DFT results

compound  symmetry  method  result
InGa3As4  I-42m  r2SCAN meta-GGA  formation energy per atom -0.43 eV per atom
rhombohedral AgCl6V  R-3, rhombohedral  DD-r2SCANH with spin-orbit coupling  computed electronic band gap 1.01 eV